Calculated properties

According to DFT (PBEsol), In₂B₅Sb₇ (R3m) has a ΔHf of 0.3 eV atom⁻¹.
According to DFT (PBEsol), AuCu₂In (P4/mmm) has a ΔHf of -0.1 eV atom⁻¹.
At the r2SCAN meta-GGA level, Hf₂VN₃ (Immm) shows a ΔHf of -1.7 eV atom⁻¹.
According to r2SCAN+SOC, Mg₂HfPt₃ (P4/mmm) has a ΔHf of -0.9 eV atom⁻¹.